Crystal, Method, Remark, Shortest Ru–Al bond length between adsorbate and surface [Å], Shortest bond between an Ru atom of the adsorbate and an Ru atom of the surface [Å], Shortest H–Ru bond length between adsorbate and surface [Å], Shortest H–Al bond length between adsorbate and surface [Å], Longest intra-adsorbate Ru-P bond length [Å], Longest intra-adsorbate F-P bond length [Å]
RuH2(PF3)3 adsorbed on RuAl(110) exposing both Al and Ru atoms, rev-vdW-DF2, "some starts fell apart, so it may be short-lived", 2.64, 3.02, 1.78, 2.01, 2.23, 1.60